Simulation summary

- dilead trioxide (space group Pmn2₁, orthorhombic), (010) facet: band alignment in G0W0 (on r2SCAN's bands) G0W0 ionization potential 5.87 eV, EA (G0W0) 3.83 eV